Computed values

r2SCAN run on Cr2W (Fd-3m) finished: volume = 13 Å³ per atom
HSE06 run on Al2Ga2SbAs3 (Pmm2), +1.5% biaxial strain in the (001) plane (remark: without LO-TO splitting) finished: highest zone-center phonon = 370 cm⁻¹
LDA run on Bi2SnTe4 (R-3m) (remark: doubtful: it includes the strain energy of another functional's geometry) finished: formation energy = -0.2 eV per atom; vs measured: formation enthalpy -170.5 kJ/mol, or -0.2524 eV/atom (298 K, EMF)
PBEsol run on AgAlMgNi (F-43m) (remark: without LO-TO splitting) finished: highest zone-center phonon = 296 cm⁻¹